Computed values

Crystal	Symmetry	System	Theory	Result	experiment
monoclinic WO3	P21/c	-2% uniaxial strain along [010]	PBEsol	energy relative to the unstrained cell 2.042 meV/atom; uniaxial stress, positive in tension -2.299 GPa	-
cubic perovskite potassium niobate	-	+1% biaxial strain in the (001) plane	PBEsol	density 4.643 g/cm³; mean distance to the nearest neighbour 2.165 Å; shortest distance from K to its first shell of neighbours 2.828 Å; longest distance from K to its first shell of neighbours 2.847 Å; strain normal to the (001) plane -0.347 %	unstrained KNbO3 (cubic perovskite, Pm-3m): density 4.634 g/cm³ (calculated from crystal structure)